DFT results

MACE-MPA-0 (machine-learned potential) predicts that O4TiV in Pmc21, no. 26 has a volume of 17 Å³ per atom.
PET-OMat-S (machine-learned potential) gives a (100)-oriented surface of CSi3Sn2 in Imm2, no. 44 (11.2 Å thin film) a surface energy of 0.5 J/m².
r2SCAN+rVV10 gives iron at the vanadium position (Fe(V)) in AlB2-type vanadium diboride (1 of 8 replaced) (remark: doubtful) a substitution energy of 2.5 eV.
MACE-MPA-0 (machine-learned potential) gives the (110) surface of TaNO in C2/m (7.4 Å film) a surface energy of 0.8 J/m².